DFT results

1. ScHfAl (P4/nmm, #129): r²SCAN enthalpy of formation -0.2 eV per atom
2. KLaTi$_{2}$O$_{6}$ (P4/mmm, #123): GGA-PBEsol enthalpy of formation -3.2 eV per atom